Calculated properties

Crystal & Method & Remark & Log10 of the forward rate constant in s⁻¹ (200 °C) & Log10 of the forward rate constant in s⁻¹ (300 °C) & Log10 of the forward rate constant in s⁻¹ (400 °C) & Log10 of the backward rate constant in s⁻¹ (300 °C, per site at unit coverages) \\
\hline
reaction Ru(MeCp)* → Ru* + (MeCp)* on Ru(0001) & harmonic transition-state theory on optB88-vdW//rev-vdW-DF2 & the same calculation in rev-vdW-DF2 missed its lab check on barriers; DFT didn't follow the whole path & 3.5 & 4.9 & 5.9 & 6.4 \\
dissociation of adsorbed CH$_3$CH$_2$CH$_2$CH$_2$ into adsorbed CH$_3$CH$_2$CH$_2$CH and H on Mo(110) & harmonic transition-state theory on rev-vdW-DF2 & this method missed its lab check on barriers & 8.3 & 9.2 & 9.8 & 4.7 \\